With HISS, we obtain for a pair made of hafnium replacing gallium and the oxygen vacancy in β-gallium oxide (on the Ga site with 6 O neighbours at a mean 2.00 Å and the O site with 3 Ga neighbours at a mean 1.87 Å, net spin 1 μB at charge +2 and 0 μB at charge +1, in a metastable form at charge +2) (remark: one charge is never the lowest (negative U); the pair isn't bound at some charges) a configuration-coordinate difference ΔQ between the q = +2 and q = +1 equilibrium geometries of 4.03 amu^½ Å and a peak atomic displacement for the +2/+1 charge-state pair of 0.29 Å.
Calculations on an O atom (bonded to 3 In and 1 Ga; to 2 In and 1 Ga without the defect; 3.21 Å from the defect) at an O vacancy with one H 3.7 Å away (charge -1; as H on metal; the missing O was bonded to 2 In and 1 Ga; the metals nearest to the vacant site are In at 2.0 Å, In at 2.0 Å, In at 3.4 Å, In at 3.4 Å and In at 3.5 Å) in amorphous In-Ga-O with In:Ga = 3:1 with HSE06 on r2SCAN geometries (remark: such values missed their lab check; a learned potential made the glass; metals trap two of the electrons, and in HSE06 such forms are almost never as stable as charge +1) yield a ¹⁷O quadrupolar coupling constant C_Q of -2.68 MHz.